r2SCAN gives the (112) surface plane of bismuth oxytelluride (I4/mmm, No. 139) a γ_surf of 0.38 J/m2.

r2SCAN gives the (10-12) surface plane of AlGaCr4C2 (P-6m2, No. 187) a γ_surf of 1.95 J/m2.

r²SCAN+rVV10 predicts that the (01-11) surface plane of LuYO4 (P3m1, No. 156) has a γ_surf of 0.52 J/m2.

r²SCAN+rVV10 gives the (100) surface plane of ullmannite-type IrSbS a γ_surf of 1.52 J/m2.

r²SCAN+rVV10 gives the (0001) surface of Rb2Tl4O7 (P-31m) a γ_surf of 0.78 J/m2.

r²SCAN+rVV10 gives the (10-4) surface plane of Bi4P6Se18 (P21/c, No. 14) a γ_surf of 0.29 J/m2.

r2SCAN gives the (111) surface plane of half-Heusler BeLiAs (remark: may be polar) a γ_surf of 0.63 J/m2.

r²SCAN+rVV10 predicts that the (010) surface of GaAlN2 (Pna21) has a γ_surf of 2.45 J/m2.

r2SCAN predicts that the (001) surface plane of Ti2Cd3O7 (Cmc21, No. 36) (remark: may be polar) has a γ_surf of 1.22 J/m2.

r2SCAN predicts that the (10-11) surface of Mg2ZnAs2 (P3m1) has a γ_surf of 0.51 J/m2.

r2SCAN predicts that the (012) surface plane of CuLaBaS3 (Pnma, No. 62) has a γ_surf of 0.60 J/m2.

r2SCAN gives the (121) surface plane of PtCa2O4 (Pbam, No. 55) (remark: may be polar) a γ_surf of 1.61 J/m2.

r²SCAN+rVV10 gives the (001) surface plane of HgTm2 (Pnma, No. 62) a γ_surf of 1.58 J/m2.

r2SCAN gives the (061) surface plane of Cd4BaGe2 (Cmmm, No. 65) (remark: perhaps lowered by a distortion) a γ_surf of 0.60 J/m2.

r2SCAN gives the (010) surface plane of V5B6 (Cmmm, No. 65) a γ_surf of 3.94 J/m2.

r²SCAN+rVV10 predicts that the (001) surface plane of W2Ta (Fmmm, No. 69) has a γ_surf of 3.56 J/m2.

r²SCAN+U predicts that the (210) surface plane of nickel germanate (Fd-3m, No. 227) has a γ_surf of 1.81 J/m2.

r2SCAN gives the (100) surface plane of sodium chromate (Cmcm, No. 63) (ISPIN = 1) a γ_surf of 0.39 J/m2.

r²SCAN+rVV10 predicts that the (001) surface plane of Nb3InO9 (Pc, No. 7) (remark: may be polar) has a γ_surf of 1.27 J/m2.

r2SCAN gives the (201) surface plane of Ni4ErP2 (P42/mnm, No. 136) (ISPIN = 1) a γ_surf of 1.77 J/m2.

r2SCAN gives the (111) surface plane of HgAgTeF (Pmma, No. 51) a γ_surf of 0.11 J/m2.

r2SCAN predicts that the (102) surface plane of Al2Co3Si (P4/mmm, No. 123) has a γ_surf of 2.36 J/m2.

r2SCAN gives the (031) surface plane of copper barium tin selenide (Ama2, No. 40) (remark: may be polar) a γ_surf of 0.42 J/m2.

r2SCAN gives the (011) surface of CsCuHfSe3 (Cmcm) a γ_surf of 0.37 J/m2.

r2SCAN predicts that the (321) surface plane of cubic trivanadium silicide has a γ_surf of 2.63 J/m2.

r2SCAN gives the (111) surface plane of RhFeMn6 (P4/mmm, No. 123) a γ_surf of 2.06 J/m2.

r2SCAN predicts that the (211) surface plane of gold (Fm-3m, No. 225) has a γ_surf of 0.99 J/m2. In experiments on Au (Fm-3m), the mean surface energy is 1.39 J/m² (at the melting point).

r2SCAN predicts that the (011) surface of ScVO4 (Cmcm) has a γ_surf of 0.79 J/m2.

r2SCAN gives the (132) surface plane of Ga5Pd3Er2 (Cmc21, No. 36) a γ_surf of 1.18 J/m2.

r2SCAN predicts that the (010) surface plane of IrDy6Se5 (C2/m, No. 12) has a γ_surf of 0.83 J/m2.

r²SCAN+rVV10 predicts that the (100) surface plane of CdHg3Te4 (P-43m, No. 215) has a γ_surf of 0.23 J/m2.

r2SCAN gives the (10-14) surface plane of TiScN2 (R-3m, No. 166) a γ_surf of 1.41 J/m2.